compound, space group, case, method, remark, result
"InGaZnO4 (amorphous, low density, 4.75 g/cm³)", -, "O atom (bonded to 2 In and 1 Zn; 3.28 Å from the defect) at an O vacancy (charge +2; the missing O was bonded to 2 In and 1 Ga; nearest metals In at 2.1 Å, In at 2.3 Å, Ga at 2.7 Å, Ga at 3.3 Å and Ga at 3.9 Å)", r2SCAN, "not checked against measurements; a learned potential made the glass; without the cell's charged background, about 0.2 eV higher per unit of positive charge; with the core hole its sign may differ", "initial-state O 1s core-level binding energy shift relative to the O average in the defect-free film 0.60 eV; O 1s BE shift (initial state only, same atom, defective minus pristine) 0.27 eV"
bare NiAl(110) surface, -, "tetrakis(dimethylamido)hafnium adsorbed on a full inhibitor layer of aniline (bound by aniline → C6H6N* + ½ H2; 4.3 per nm²), less one molecule per cell,, 0.92 nm² cell, gas at 10 Pa", transition-state theory on rev-vdW-DF2//r²SCAN+rVV10, not checked against measurements; crowded by its periodic images; with estimated vibrations, "log10 θ_mol,eq (fractional, non-reactive) at 250 °C -9.1"
gas-phase dissociation InCl2(NEtMe) → InCl(NEtMe) + Cl, -, -, PBE0-D3(BJ)//ωB97X-D3(BJ), not checked against measurements, bond cleavage energy at 0 K 3.60 eV
Ag substituting for one Cu atom at a depth of 2.1 Å in Cu(111), -, -, r²SCAN+rVV10 on rescaled rev-vdW-DF2 geometries, the same calculation in rev-vdW-DF2 missed its lab check on pure metals, energy to replace one copper atom with silver using the elemental solids as reservoirs 0.55 eV; energy of the impurity at this site relative to the same kind of site 4.1 Å deep (negative means more stable here) 0.01 eV
"ZrO2 in the tetragonal P42/nmc structure with Y replacing 12.5% of the cations, charge-balanced by vacancies on 3.12% of the O sites", -, "stress-free, one quasi-random Zr28Y4O62 cell", HSE06 on r²SCAN+rVV10 geometries, not checked against measurements; a more distorted form of the stress-free polar phase is lower, "HOMO energy relative to the polar Pca2_1 phase, anion-aligned -0.06 eV; CBO with respect to the polar Pca21 phase, aligned at the anions 0.56 eV"
monoclinic HfO2, -, "oxygen divacancy (Vac_{O}–Vac_{O}), charge +1, spin 1/2, on the O site with 4 Hf at a mean 2.20 Å and the O site with 3 Hf at a mean 2.08 Å, about C1 symmetry, nucleus: Hf with 5 O at 2.03 to 2.23 Å, 3.43 Å from the atom with the most spin", PBEsol on HSE06 geometries, "hardly checked against measurements for such a metal; the orbital term is left out, and may be large; the isotropic part lacks core polarization", ¹⁷⁷Hf isotropic hyperfine parameter a_iso -1.03 MHz; dipolar ¹⁷⁷Hf hyperfine coupling constant T (A∥ = a_iso + 2T) 8.55 MHz
reaction 6 Al(CH3CH(CH2)CH3)3(g) + Ru(CO)4(g) → RuAl6(s) + 9 CH3CH(CH3)CH3(g) + 9 CH3C(CH2)CH3(g) + 4 CO(g), -, -, optB88-vdW//rev-vdW-DF2, "this method missed its lab check, putting depositions too far uphill", "electronic reaction energy ΔEr 0.67 eV; Gibbs reaction energy at 200 °C, all gases at 1 bar each -10.49 eV; Gibbs reaction energy at 300 °C, all gases at 1 bar each -12.67 eV; Gibbs reaction energy at 400 °C, all gases at 1 bar each -14.81 eV"
gas-phase dissociative electron attachment e⁻ + SnMe(OH) → Sn(OH)⁻ + CH3, -, -, r²SCAN-D4//ωB97X-D3(BJ), not checked against measurements, "Eth (thermochemical, 0 K) 1.31 eV"
"SiO2(101) (α-cristobalite, single SiOH: 4.9 nm⁻²)", -, "surface O atom (bonded to H, and to Ge of the adsorbate; accepting an H bond from O, donating an H bond to O; 1.4 Å above the adsorbate-free surface's top heavy atom) beside reacted GeF4 (split into F3GeHO (with OH from the slab, with no bond to the surface) and F (on Si)), coverage 0.61 per nm²", PBEsol ΔSCF on r²SCAN+rVV10 geometries, "its lab check passed, but had no case like this; other products may be lower", "O 1s binding energy (referenced to the vacuum level of the adsorbate-free surface, calibrated to one measured line) 538.73 eV; O 1s binding energy shift relative to the substrate peak 0.79 eV"
HfPdGa, P-62c, r2SCAN structure, r2SCAN, -, "ρλ along the a axis at constant λ 104 ×10⁻¹⁶ Ω m²; (ρ₀λ)_c, constant mean free path 18.0 ×10⁻¹⁶ Ω m²; ρ·λ (constant-MFP model, with ρ taken as 3/Tr σ) 40.1 ×10⁻¹⁶ Ω m²"
coincidence interface of IrAl(110) with Ta-terminated WC-type TaN(0001), -, "matched at 9:16 surface cells, rotated by 5.9°, TaN strained by -0.4% and -4.2%", RPBE, "not checked against measurements; an idealized interface; the partner is strained, as a thick film wouldn't be", "work of cleaving inside the IrAl, leaving its interfacial layer attached 3.2 J m⁻²"
gaseous MoMe5⁺, -, "triplet, rearranged, cation of: pentamethylmolybdenum", ωB97X-D3(BJ), -, Hirshfeld charge on Mo 0.77 e; integrated spin density on the Mo atom (Hirshfeld partitioning) 1.73
bare AlN(10-10), -, "band of the symmetric Si-C stretch of CH3 bonded to Si (mixed with the skeletal bend at Al bonded to four N; one mode per cell) at the reacting site after the step SiMe3(NMe2) → SiMe3* + NMe2*, 0.9 nm² cell", PBEsol, "not checked against measurements; the product may have lower forms; rough, from few k-points", IR band intensity per simulation cell (sum over both field directions parallel to the surface) 130 km/mol
"Al3Sc (L12, Cu3Au structure type), Σ5 (210)[001] symmetric tilt GB, Ti on Al site", -, "substituting for Al 1.3 Å from the boundary plane, one solute atom per 1.12 nm²", r2SCAN, not checked against measurements, E_seg relative to a substitutional site in bulk Al3Sc (negative if bound) 0.26 eV
"GaN (10-10) surface, otherwise clean", -, "reaction Cl* + H* → HCl(g) (recombinative desorption) at two top atoms that surface each other across a trough (Ga-Cl and N-H), 1.32 nm² cell", ωB97M-V//r²SCAN+rVV10, r2SCAN+rVV10 missed its lab check on barriers; no saddle was found, ΔE‡ 2.91 eV
reaction Ru(dmbd)(CO)3* + O* → Ru(CO)3* + CH3C(CH2)C(CH3)CH2O* on Ru(10-15), -, "dmbd: 2,3-dimethylbutadiene", RPBE//rev-vdW-DF2, "only an estimate, as no saddle converged", activation barrier with respect to the separately adsorbed reactants 2.50 eV